Computed values

Formula & Symmetry & Theory & Enthalpy of formation [eV atom⁻¹] \\
\hline
CrVSe$_5$ & P2$_1$/m, No. 11 & r2SCAN+rVV10 & -0.64 \\
PbHf(AsO$_4$)$_2$ & C2/m, No. 12 & r2SCAN & -2.00 \\
ScPd$_{12}$In$_3$ & P4/mmm, No. 123 & r2SCAN & -0.58 \\
ScAuIn & P-62m, No. 189 & r2SCAN & -0.74 \\
Rb2V3Cl8 & C2/m & r2SCAN+U+rVV10 & -1.80 \\
Sc$_2$CoZn$_{16}$ & R3m, No. 160 & r2SCAN & -0.18 \\
Na$_2$Mn$_3$Br$_6$Cl$_2$ & R-3m, No. 166 & r2SCAN+U+rVV10 & -1.49 \\
TcRh$_6$Sn & P4/mmm, No. 123 & r2SCAN & -0.22 \\
TlAgF$_2$ & Amm2, No. 38 & r2SCAN & -1.50 \\
YCrSi$_2$ & Cmcm, No. 63 & r2SCAN & -0.58 \\
ScAm$_2$NbO$_6$ & P2$_1$/c, No. 14 & r2SCAN & -3.29 \\
C$_5$H$_{12}$CuIN$_2$S & P-1, No. 2 & r2SCAN+rVV10 & -0.15 \\
AcAlMoO6 & P312 & r2SCAN & -2.96 \\
RbMnBr$_2$Cl & R-3m, No. 166 & r2SCAN+U+rVV10 & -1.70 \\
LaNi$_2$SbP & P4/nmm, No. 129 & r2SCAN & -0.91 \\
DyAsSe & Pnma, No. 62 & r2SCAN & -1.67 \\
K$_2$TlSbCl$_6$ & R3, No. 146 & r2SCAN+rVV10 & -1.58 \\
V$_3$Co$_2$Rh$_3$ & Pmmm, No. 47 & r2SCAN & -0.23 \\
K$_2$Y$_2$Sb$_2$S$_9$ & Pba2, No. 32 & r2SCAN & -1.28 \\
Ta6Nb & R-3 & r2SCAN & 0.00 \\
SrFe$_2$Ga$_9$ & P6/mmm, No. 191 & r2SCAN & -0.21 \\
MnSeO4·5H2O & P-1 & r2SCAN+U+rVV10 & -1.15 \\
CaBiO$_2$I & Cmcm, No. 63 & r2SCAN & -2.00 \\
C12H8S4 & P-1 & r2SCAN+rVV10 & 0.07 \\